- reaction Mo(N(CH3)2)4(g) + 8 H2O(g) → Mo(s) + 8 CO(g) + 20 H2(g) + 2 N2(g): CCSD(T) with measured sublimation enthalpies ΔH_r at 298 K 9.55 eV